Computed values

Formula & Space group & Case & Method & Remark & Conduction-band effective mass [m0] \\
\hline
ZnSiO3 (zinc metasilicate) & No. 12 & uniaxially strained by -0.75% along [010] & PW91 & - & 0.31 \\
W3MoO12 & Pmm2 & +1.2% uniaxial strain along [010] & DFT (PBE) & doubtful & 0.24 \\
Li2GeTeO6 & No. 146 & biaxially strained by -1% in the (0001) plane & DFT (PBE) & - & 0.54 \\
Sn2PbSrO6 & No. 38 & uniaxially strained by +1.5% along [010] & DFT (PBE) & - & 0.52 \\
ordered In0.5Ga0.25Al0.25As & No. 25 & biaxially strained by -2.4% in the (100) plane & PBE+D4 & doubtful: the gap is so narrow that the bands may be inverted & 0.04 \\
AuAlS2 & P-3m1 & - & LAK & - & 0.16 \\
Mg2P2O7 & C2/m & on the lattice of Mg2As2O7 & LAK & - & 0.44 \\
ordered GaP0.2As0.8 & No. 160 & biaxially strained by +1.5% in the (0001) plane & TPSS & - & 0.04 \\